Simulation summary

Task: estimate the PBEsol+D3(BJ) result for Cs2NaLiTe2 in No. 115.
Answer: volume 34.3 Å^3/atom

Q: What does PET-OMAD-S (machine-learned potential) give for MgIr2Ga in No. 123 ((100) in-plane biaxial strain of -1.5%)?
A: The volume is 13.7 Å^3/atom.